Computed values

Crystal & Space group & System & Theory & Remark & Result \\
\hline
CsTlO$_{2}$ & R$\bar{3}$m, #166 & (11$\bar{2}$0) surface, 7.1 Å thick & revTPSS & - & ionization potential 4.1 eV \\
SrLaPd2As2 & Imm2 & - & r2SCAN meta-GGA & - & compression modulus 85 GPa \\
CrWN$_{2}$ & Cm, #8 & neutral antisite Cr on the N sublattice (site 1 of 2), 32-atom supercell, referenced to the pure elements & r2SCAN meta-GGA & doubtful: it includes the strain energy of another functional's geometry & formation energy 7.1 eV \\
Ru5Rh3Co4 & P3m1 & - & r2SCAN meta-GGA & - & near-Fermi-level density of states (DOS, window half-width ≈ 0.4 eV) 0.961 states/eV per atom; spin polarisation of the electronic states near the Fermi level -15.69 %; highest spin moment of any atom 1.974 Bohr magnetons \\
NbW3Al2N6 & R3 & - & r2SCAN+SOC & - & near-Fermi-level density of states (DOS, window half-width ≈ 0.4 eV) 0.374 states/eV per atom \\
TiTaFeCo & F$\bar{4}$3m, #216 & - & r2SCAN meta-GGA & - & heat of formation -0.2 eV atom⁻¹ \\
MgSn$_{4}$Te$_{5}$ & C2/m, #12 & neutral Sn monovacancy (site 1 of 2), 30-atom supercell, referenced to the pure elements & GGA-PBEsol & - & formation energy 0.8 eV \\
FeCo$_{7}$ & Fm$\bar{3}$m, #225 & Mn replacing Fe, 1 out of 4 & r2SCAN meta-GGA & doubtful & total magnetic moment per cell 62.3 Bohr magnetons \\
ZrTiNb2N4 & P3m1 & - & MS-B86bl & - & near-Fermi-level density of states (DOS, window half-width ≈ 0.2 eV) 0.346 states/eV per atom \\
palmierite-type Ba3Nb2O8 & R-3m & - & MS2 & doubtful: it includes the strain energy of another functional's geometry & heat of formation -3.0 eV atom⁻¹ \\
PtRh$_{5}$Al$_{6}$ & Cmmm, #65 & - & HISS & - & near-Fermi-level density of states (DOS, window half-width ≈ 0.4 eV) 0.206 states/eV per atom \\
Mn$_{3}$Co$_{2}$Pt$_{3}$Ni$_{4}$ & P4mm, #99 & - & PBEsol+SOC & - & near-Fermi-level density of states (DOS, window half-width ≈ 0.4 eV) 1.268 states/eV per atom; highest spin moment of any atom 3.399 Bohr magnetons; magnitude of the largest atomic orbital magnetic moment 0.088 Bohr magnetons \\
Nb$_{5}$Se$_{2}$ & I4/mmm, #139 & free-standing 2D crystal, thickness 1 layer & HSE06+D3(BJ) & - & workfunction 4.1 eV \\
NbCoP & Pnma, #62 & - & HSE06 hybrid DFT & - & calculated band-gap energy 0.0 eV \\
PdAl & P213 & Ag substituting for Pd, 1 in 16 & OFR2 & doubtful: it includes the strain energy of another functional's geometry & energy of substitution 1.3 eV \\
LiSr$_{3}$IrO$_{6}$ & R$\bar{3}$c, #167 & Pd replacing Ir, 1 out of 4 & DFT-LDA & doubtful: it includes the strain energy of another functional's geometry & energy of substitution 1.2 eV \\